First-principles data

ZnInGaO4 (R3m), erbium atom occupying a zinc lattice site (ErZn), ordered structure, +1 charge state | HSE06 (remark: its small supercell probably lowers the symmetry) | on-site force constant of Er (softest direction): 20.9 eV/Å² | on-site force constant of Er (intermediate direction): 21.0 eV/Å² | on-site force constant of Er (stiffest direction): 22.1 eV/Å²